In$_4$Al$_4$S$_7$I (P1) (close pair) was studied in rMS-RPBEl, where its density of states within about 0.4 eV of the Fermi energy equals 0.056 states/eV per atom.
A Si dopant on a N site (site 3 of 8) in InAlN$_2$ (Pm) (1 in 16) was studied in r²SCAN, where its a equals 7.932 Å, its b equals 3.365 Å, its c lattice constant equals 8.076 Å, its mean dopant-site bond length (CN = 4) equals 2.352 Å and its relative change in mean atomic volume equals 4.820 %.
A neutral Te vacancy in CaTlTeI (R3m) (28-atom cell) was studied in r²SCAN+rVV10, where its mean outward NN displacement Δr around the defect equals -0.362 Å and its maximum host-atom displacement equals 0.778 Å.
Within r²SCAN, a neutral Ir antisite on the Bi site in IrBiO$_4$ (P$\bar{1}$) (36-atom cell) is found to have a density of states within about 0.4 eV of the Fermi energy of 0.511 states/eV per atom.
A Si dopant on a C site in CdC$_2$O$_4$ (P2$_1$/c) (1 in 8) was studied in GGA-PBEsol, where its substitution energy equals -1.8 eV.
The (11-20) surface of CoAg2Cu (R3m) (8.1 Å film) was studied in HSE06, where its vacuum work function equals 4.0 eV.
InGaNAs (R3m) was studied in r²SCAN, where its volume equals 19 Å^3/atom.
Within HSE06, the (110) surface of CaY2Se4 (Imma) (14.5 Å film) is found to have a computed E$_g$^dir of 2.372 eV.
MnPt$_6$Ni$_5$ (P2/m) was studied in GGA-PBEsol, where its min. optical phonon freq. at Γ (imag. as negative) equals 67.47 1/cm.
In$_2$S$_2$Se(001) surface (C2/c) (14.9 Å film) was studied in LDA (remark: doubtful: it includes the strain energy of another functional's geometry), where its γ$_{surf}$ equals 0.2 J/m^2.
Within LDA, W3Mo2Ge2Si8 (C2/m) is found to have a density of states within about 0.4 eV of the Fermi energy of 0.147 states/eV per atom.
A neutral lattice vacancy in hcp Mg (36-atom cell) was studied in LDA, where its density of states within about 0.4 eV of the Fermi energy equals 0.357 states/eV per atom.
Within GGA-PBEsol, a Zn dopant on an In site in Pd$_3$InSn$_2$ (C2/m) (1 in 6) is found to have a density of states within about 0.4 eV of the Fermi energy of 0.424 states/eV per atom.
Ba6Au3Sb2As (Immm) was studied in HSE06, where its Hill-averaged shear modulus G$_H$ equals 20.18 GPa, its modulus of elasticity (Hill average) equals 50.47 GPa, its energy of mixing ΔE$_{mix}$ (reference states: Ba$_2$AuSb and Ba$_2$AuAs, both in space group Fm$\bar{3}$m) equals 0.550 meV atom⁻¹, its ν$_H$ equals 0.251, its polycrystalline longitudinal elastic wave velocity v$_l$ equals 2.939 km/s and its isotropic aggregate V$_S$ equals 1.695 km/s.
A Ge dopant on a vanadium site in D022 VAl$_3$ (1 in 9) was studied in PBEsol+DMFT, where its largest paramagnetic-state d-shell local moment at long times equals 0.290 Bohr magnetons and its maximum short-time (τ = 0) d-shell moment equals 1.914 Bohr magnetons.
La$_5$Cu$_4$Zn (P4/mmm) was studied in HSEsol, where its density of states within about 0.2 eV of the Fermi energy equals 0.715 states/eV per atom.
CaTa$_2$NbO$_8$ (Cm) was studied in r²SCAN, where its density of states within about 0.4 eV of the Fermi energy equals 0.266 states/eV per atom and its energy of mixing ΔE$_{mix}$ (reference states: CaNb$_3$O$_8$ and CaTa$_3$O$_8$, both in space group Cm) equals -12.44 meV atom⁻¹.
Within HSE06, CsICl$_6$(11$\bar{2}$0) surface (R$\bar{3}$m) (15.0 Å film) is found to have a γ$_{surf}$ of 0.0 J/m^2.
Within GGA-PBEsol, a neutral P vacancy (9-fold site) in ScRu$_6$P$_4$ (P$\bar{6}$m2) (33-atom cell, from the pure elements) is found to have an E$_f$ of 5.2 eV.
A thin (001)-oriented layer of Ba$_2$PdGa$_2$ (about 11 Å thick (on the ordered crystal's own axes)) was studied in r²SCAN, where its vacuum work function equals 2.4 eV.
A neutral Ta vacancy (site 2 of 2) in Ta$_3$WTi$_2$C$_6$ (P$\bar{1}$) (24-atom cell) was studied in r²SCAN+SOC, where its density of states within about 0.4 eV of the Fermi energy equals 0.262 states/eV per atom.
The (110) surface of RuCo2Al (Fm-3m) (8.2 Å film) was studied in TASK, where its density of states within about 0.2 eV of the Fermi energy equals 0.599 states/eV per atom, its spin polarization ratio near the Fermi energy equals -35.35 % and its largest local magnetic moment (spin contribution) equals 1.757 Bohr magnetons.
RuRh$_3$Co$_5$ (Fmm2) was studied in r²SCAN, where its average nearest-neighbor distance around Ru (CN = 12) equals 2.618 Å.
Within HSE06, a neutral Li interstitial in HgGa2S2Se2 (C2) (35-atom cell) is found to have a computed largest eigenvalue gap in the neighborhood of the Fermi level of 2.121 eV and a computed gap between the highest occupied and lowest unoccupied levels of 0.000 eV.
A neutral Ag vacancy in AgFeI$_4$ (I$\bar{4}$) (30-atom cell) was studied in HSE06 (remark: not the ground state; doubtful), where its computed largest eigenvalue gap in the neighborhood of the Fermi level equals 1.429 eV.
Within HSE06, the (010) surface of FeSeS (P21/c) (13.8 Å film) is found to have an E$_{vac}$ − E$_{CBM}$ of 3.9 eV.
Sr$_9$YAg$_4$Zn$_2$ (Cm) (middle pair) was studied in GGA-PBEsol, where its density of states within about 0.4 eV of the Fermi energy equals 0.883 states/eV per atom.
Within GGA-PBEsol, Mg3CdZn4S8 (P3m1) is found to have a computed largest eigenvalue gap in the neighborhood of the Fermi level of 1.708 eV and a computed gap between the highest occupied and lowest unoccupied levels of 1.708 eV.
NaCuTiF6 (P312) was studied in mBJ (remark: doubtful), where its directionally averaged hole effective mass (harmonic mean) equals 7.345 m0.
Within PET-OMAD-S (machine-learned potential), Nb$_2$WSi$_6$ (C222) is found to have a volume of 14 Å^3/atom.
Within HSE06, a Bi dopant on a Sb site (7-fold site) in Ba$_5$Sb$_4$ (P2$_1$/c) (1 in 16) is found to have a computed largest eigenvalue gap in the neighborhood of the Fermi level of 0.773 eV and a computed gap between the highest occupied and lowest unoccupied levels of 0.773 eV.
A neutral Pb vacancy (site 3 of 3) in Pb$_3$Zn$_2$S$_5$ (Cm) (30-atom cell, from the pure elements) was studied in r²SCAN, where its E$_f$ equals 2.6 eV.